Simulation summary

When a Si antisite on the Co site (Si$_\text{Co}$) in CoSi in P2$_{1}$3, No. 198 is calculated with LAK + defect scattering theory (remark: not checked against measurements; only the initial slope, as a whole at.% may add far less; may not be converged with the cell's size), the Δρ$_{0}$/c in the dilute limit is 3670 μΩ cm per at.%.
We ran ωB97M-V//ωB97X-D3(BJ) on gaseous Co(CO) (name: carbonylcobalt) (remark: spin-contaminated) and found that its proportion of Co 4s character in the extra electron's orbital in the optimised anion structure is 54 %, its proportion of C 2s character in the extra electron's orbital in the optimised anion structure is 10 %, its proportion of Co 3d character in the extra electron's orbital in the optimised anion structure is 6 %, its fraction of the excess-electron orbital not spanned by the occupied free-atom shells at the anion equilibrium geometry is 31 % and its rms radius of the anion orbital holding the extra electron after geometry relaxation is 2.2 angstrom.
We ran r²SCAN+rVV10 on Mg-doped polar orthorhombic Hf$_{0.5}$Zr$_{0.5}$O$_{2}$ (Pca2₁) with Mg on 6.25% of cation sites and charge-compensating vacancies on 3.12% of O sites ((111) film, +2% epitaxial strain, one Hf$_{15}$Zr$_{15}$Mg$_{2}$O$_{62}$ SQS supercell) and found that its CN_eff(O) is 3.3 and its average first-shell bond length of O is 2.138 angstrom.
We ran optB88-vdW//rev-vdW-DF2 on the surface reaction (CH3)2NNH2_ads → CH3N(CH2)NH2_ads + H_ads on Ir(111) with 11.6 × 10¹⁴ cm⁻² of preadsorbed F (slab area 1.03 × 10⁻¹⁴ cm² per cell) (remark: the same calculation in rev-vdW-DF2 missed its lab check on clean surfaces' barriers) and found that its reaction barrier measured from the adsorbed reactant is 0.48 eV and its E$_{TS}$(covered) − E$_{TS}$(clean), both relative to the gas phase is -2.52 eV.
We ran HSE on Si-site Ir (Ir$_\text{Si}$) in α-quartz SiO$_{2}$ (chemical potentials referenced to the elemental phases) (remark: a hybrid suits this metal reservoir poorly; not checked against measurements) and found that its ΔE$_{f}$(q = -2) with the Fermi energy at the VBM is 21.17 eV, its ΔE$_{f}$(q = -3) with the Fermi energy at the VBM is 28.34 eV and its ΔE$_{f}$(q = -4) with the Fermi energy at the VBM is 35.77 eV.
When a Zn atom (neighbours O at 1.97, 1.98, 1.99 and 2.00 Å; nearest metal Zn at 2.74 Å; 4.61 Å from the defect) at an O vacancy (charge +1; the missing O was bonded to 1 Ga and 2 Zn; nearest metals Ga at 1.8 Å, Zn at 1.9 Å, Zn at 2.0 Å, Zn at 3.2 Å and Ga at 3.2 Å) in non-crystalline Ga-Zn oxide of metal composition Ga:Zn = 1:5 is calculated with r²SCAN (remark: a learned potential made the glass; this form is never the stable one in HSE06), the local s spin magnetization inside the PAW sphere is 0.002 electrons, the atomic p spin population (PAW sphere) is 0.003 electrons and the d contribution to the atomic spin moment inside the PAW sphere is 0.003 electrons.
When the WSi$_{2}$ (001) surface in I4/mmm, No. 139 (outer planes as cut: Si/Si/W/Si at depths of 0.0/1.3/2.6/3.9 Å, axes: 3.2 × 3.2 × 7.9 Å) is calculated with rev-vdW-DF2 (remark: not checked against measurements), the surface energy (at mid-range chemical potentials) is 2.94 J/m2, the surface energy (Si-poor limit) is 3.28 J/m2 and the surface energy (Si-rich limit) is 2.60 J/m2.
When the gas-phase reaction AlI → Al + I is calculated with a collision-limit estimate on CCSD(T)//PBE0-D3(BJ) (remark: not checked against measurements), the log10 of the upper limit to the high-pressure-limit rate constant (s⁻¹) at 200 °C is -23.8, the log10 of the upper limit to the high-pressure-limit rate constant (s⁻¹) at 300 °C is -17.0 and the log10 of the upper limit to the high-pressure-limit rate constant (s⁻¹) at 400 °C is -12.3.
When the etch step H2O2(g) → H2O (near the surface, with no covalent bond to it) + O (on its neighbour Si and the site's own Si), with the surface's Si-Si (the named bond) parted (the first reaction of H2O2 near the Si-Si back bond of (*Si)2SiF2; once the site has reacted with 1 HF) on Si(100)-(2×1), with one H on each dimer atom (1.18 nm² cell) is calculated with r²SCAN+rVV10, the r‡(O-O), bond cleaved in the reaction is 1.67 angstrom and the lower limit of the imaginary vibrational frequency at the transition state is 302 cm⁻¹.
When the reaction MoCl5 → MoCl4* + Cl* at a full inhibitor layer of HCOOH (bound by HCOOH → CHO2* + ½ H2; 7.2 per nm²) on bare Mo(110) surface (cell footprint 1.54 nm²) is calculated with r²SCAN+rVV10 (remark: the inhibitors move aside, over an unknown barrier), the d$_{short}$(Mo-Cl) of the reacting pairs at the TS is 2.64 angstrom and the longer active Mo-Cl distance in the transition state is 2.80 angstrom.
When an O vacancy near the interface of amorphous Al2O3 on amorphous InGa3Zn2O8 (1.9 Å into the amorphous Al2O3 from interface 1, at a site bonded to 2 Al + 1 Ga) is calculated with TASK (remark: one site in one model; shallow levels aren't counted; a nearby site is lower; a lower state of another sort isn't counted; a lower structure may be missing), the most stable defect charge state with the Fermi energy at the amorphous InGa$_{3}$Zn$_{2}$O$_{8}$ valence-band edge is 2 e and the q at E$_{F}$ = E$_{CBM}$ of amorphous InGa$_{3}$Zn$_{2}$O$_{8}$ is 0.00 e.
When an isolated pair of neutral Mg and Cd atoms (lowest electronic state found) is calculated with scalar-relativistic r²SCAN, the HOMO level at 0.2 Å separation is -7.44 eV, the HOMO level at 0.25 Å separation is -7.47 eV, the HOMO level at 0.3 Å separation is -7.38 eV, the HOMO level at 0.35 Å separation is -6.74 eV, the HOMO level at 0.4 Å separation is -5.63 eV and the HOMO level at 0.45 Å separation is -5.91 eV.
We ran LDA on wurtzite ZnO doped with 33.3% Sr on the cation sites (fully relaxed, one Zn$_{32}$Sr$_{16}$O$_{48}$ SQS, uniform switching through the layered hexagonal (P6_3/mmc) structure) (remark: not checked against measurements) and found that its activation barrier for ferroelectric switching is 124.8 meV per formula unit, its ΔE between final and initial polarization states, E$_{final}$ − E$_{initial}$, with dopants kept on their original sites is -6.0 meV per formula unit and its spontaneous polarization P$_{s}$ (half the switched charge along c) is 70.2 μC/cm2.
We ran RPBE//rev-vdW-DF2 on CNH* → CN* + H* on Cu(111) and found that its reaction barrier measured from the adsorbed reactant is 1.07 eV.
We ran LAK on r²SCAN geometries on an O atom (bonded to 2 In and 1 Ga; 2.78 Å from the defect) at interstitial H (charge +1; as a hydroxyl; nearest metals In at 2.7 Å, In at 2.8 Å, In at 2.8 Å, Ga at 3.0 Å and In at 3.2 Å) in amorphous In-Ga oxide (In:Ga = 3:1) (remark: such values missed their lab check; a learned potential made the glass; includes a lasting rearrangement of the glass) and found that its ¹⁷O quadrupolar coupling constant C_Q is 4.26 MHz.
When the Si–N bond-breaking step in wet etching of silicon nitride by aqueous HF (Si(NH$_{2}$)-NH at one corner of a Si$_{4}$(NH)$_{6}$ cage cluster, H at the others) (reactants plus 3 explicit H2O, etchant conc. 1 M, direct non-adduct route) is calculated with LC-ωPBE-D3(BJ)/SMD//B3LYP-D4 (remark: this method missed its lab check; the change with temperature is unreliable; ωB97M-V's Si-N barriers are far below those from measured etch rates), the log10 k (Eyring, per bond, k in s⁻¹, 80 °C, 1 M etchant) is 11.1.
We ran r²SCAN+rVV10 on the reaction GeCl4(g) → GeCl3* + Cl* (dissociative adsorption; GeCl3 goes to the Ge atom and Cl to the Si atom) at the two atoms of one dimer (bare Si and bare Ge) on 2×1-reconstructed Si(001), otherwise H-terminated (cell cross-section 2.36 nm² parallel to the surface) and found that its d(Ge–Ge) at the TS (bond formed) is 3.57 angstrom, its R(Cl-Si) in the transition-state geometry, new bond is 2.43 angstrom, its TS bond length of the Ge–Cl bond that is cleaved is 2.25 angstrom and its lower limit of the transition-state imaginary frequency is 91 cm⁻¹.
When gaseous Ti(vinyl)4 (name: tetravinyltitanium) is calculated with B2GP-PLYP-D3(BJ)//ωB97X-D3(BJ) (remark: not checked against measurements; an electronic state is unsure), the VIE is 9.33 eV.
We ran rev-vdW-DF2 on CNH on N/Ti-terminated TiN(100) and found that its Bader net charge Q$_{ads}$ is -0.32 e, its work function shift on adsorption at 1 adsorbate per 1.07 nm² is 0.23 eV and its highest-frequency harmonic mode of the adsorbate is 3365 cm⁻¹.
We ran PBE0-D3(BJ)//ωB97X-D3(BJ) on the bimolecular oxidative-addition reaction between RuCl4(g) and H2(g) producing RuH2Cl4(g) (remark: the same calculation in ωB97M-V missed its lab check on activation energies; a ground state's spin is unsure; spin-contaminated; part of the path wasn't followed, so the barrier may be higher; a far lower saddle may exist) and found that its ΔH‡(298 K) from separated reactants on the singlet surface is 89.8 kJ/mol.
When an F atom (bonded to C; one of 3 alike) of intact adsorbed CF4 on bare α-Al$_{2}$O$_{3}$ (0001) substrate (adsorbed at an areal density of 0.73/nm²) is calculated with PBEsol ΔSCF on r²SCAN+rVV10 geometries (remark: its lab check passed, but had no case like this), the F 1s XPS binding energy referred to the vacuum level of the surface before adsorption and calibrated to a single measured peak is 695.20 eV.
We ran r²SCAN+rVV10 on the reaction Si-O + HF → Si-F + H-O of one molecule with one Si-O bond in Si$_{36}$O$_{75}$H$_{6}$ model of amorphous SiO$_{2}$ with a 1:6 OH-to-Si ratio (TS for attack on Si with 4 O ligands, at one bond of length 1.64 Å selected for a low transition state, leaving O attached to 2 Si at 120° relative to the bond) (remark: the glass is a bond-switching model) and found that its q$_{Bader}$(attacked Si) is 3.26 e, its Bader effective charge of the departing O atom is -1.55 e, its Bader charge on the F atom of the molecule is -0.80 e and its net Bader charge on the transferring H is 0.69 e.
When an isolated pair of neutral Ni and Ag atoms (lowest electronic state found, spin-unrestricted) is calculated with scalar-relativistic LDA (remark: unlike r2SCAN's), the N↑ − N↓ at 0.4 Å separation is 1.
When regular Si-Si bond near the SiO$_{2}$/Si(001) interface (0.2 Å into the amorphous SiO2 from interface 2, total charge 0, reaction: Si-Si + H2 → Si-H + H-Si) is calculated with r²SCAN + transition-state theory with a kT/h prefactor (remark: one path at one site in one model; a route with other bond changes is lower; not checked against measurements), the log10 of the ZPE-corrected forward rate constant in s⁻¹ at 125 °C is -17.1, the log10 of the ZPE-corrected forward rate constant in s⁻¹ at 400 °C is -4.6, the log10 of the reverse-reaction rate per second with zero-point vibrational energy correction, 125 °C is -12.3 and the log10 of the reverse-reaction rate per second with zero-point vibrational energy correction, 400 °C is -1.7.
We ran HSE06 on r²SCAN geometries on an O atom (bonded to 1 In, 1 Ga and 2 Zn at 1.81 to 2.49 Å) in amorphous multicomponent oxide with In, Ga and Zn cations in a mole ratio of 1:3:6 (sample 4, generated by quenching, no defect introduced) (remark: such values missed their lab check; a learned potential made the glass) and found that its ¹⁷O quadrupolar coupling constant C_Q is -2.14 MHz.
When C-site Hf (Hf$_\text{C}$) in 3C-SiC (neutral, Hf relaxed off-center, resembling a vacancy-interstitial pair) is calculated with HSE06 (partly with r²SCAN force constants) + T-matrix (remark: not checked against measurements; from a small supercell, whose images affect the defect strongly), the frequency of resonant phonon scattering is 3.2 THz.
When aqueous [TiF6]²⁻ (octahedral, singlet) is calculated with ωB97M-V/SMD//B3LYP-D4 with no outer waters, the highest occupied molecular orbital (HOMO) energy is -11.841 eV, the LUMO eigenvalue (state may have diffuse character) is 0.884 eV, the ΔE$_{solv}$ (continuum model) is -846.5 kJ/mol and the dipole moment relative to the centre of mass is 0.01 D.
We ran r²SCAN on the Ga–vacancy pair (Ga$_\text{Rh}$–v$_\text{Rh}$) in fcc Rh (at the global minimum of its migration energy profile) (remark: the same calculation in PBEsol missed its lab check) and found that its lowest principal elastic dipole moment (positive sign: defect expands the lattice) is -8.2 eV, its middle principal value of the elastic dipole tensor P$_{ij}$ (positive = expands the crystal) is -8.0 eV and its elastic dipole tensor, max. principal value (> 0 for expansion) is -7.8 eV.
We ran HSE06 (partly with r²SCAN force constants) + T-matrix and Boltzmann transport on In-site Sn (Sn$_\text{In}$) in zinc-blende InAs in F$\bar{4}$3m, No. 216 (charge +1, defect conc. 1E20 cm-3, w/o free-carrier scattering) (remark: the same calculation in r2SCAN missed its lab check on dopants that give free carriers) and found that its average phonon-defect scattering rate at 0.5 THz due to the mass difference only is 6.7e-05 ns⁻¹, its average phonon-defect scattering rate at 1 THz due to the mass difference only is 0.0019 ns⁻¹, its average phonon-defect scattering rate at 1.5 THz due to the mass difference only is 0.037 ns⁻¹ and its average phonon-defect scattering rate at 2 THz due to the mass difference only is 0.067 ns⁻¹.
We ran GGA-PBEsol on wurtzite GaN co-doped with Ca (4.17% of cation sites) and Si (4.17% of cation sites) (fully relaxed, single Ga$_{44}$Ca$_{2}$Si$_{2}$N$_{48}$ SQS) (remark: not checked against measurements) and found that its thickness-extensional coupling factor squared, k_t² is 1.7 %.
We ran PBE0-D3(BJ) on the gas-phase reaction Cr(CO)5(NCMe) → Cr(CO)5 + MeCN (NCMe: acetonitrile) (remark: this method missed its lab check) and found that its bond dissociation energy at 298 K (as an enthalpy) is 129.4 kJ/mol and its reaction entropy at 298 K and 1 bar is 158 J/(mol K).
When KNb4O5F in P4/mmm (r2SCAN structure) is calculated with PBEsol + Boltzmann transport with a constant mean free path (remark: not checked against measurements), the transverse ordinary magnetoresistance Δρ/ρ$_{0}$ (three-axis mean, B × mean free path = 100 T·nm) is 0.88 %, the transverse ordinary magnetoresistance Δρ/ρ$_{0}$ (three-axis mean, B × mean free path = 1000 T·nm) is 31 %, the ordinary (orbital) longitudinal magnetoresistance averaged over three axes at a field–mean-free-path product of 100 T nm is 0.12 % and the ordinary (orbital) longitudinal magnetoresistance averaged over three axes at a field–mean-free-path product of 1000 T nm is 1.6 %.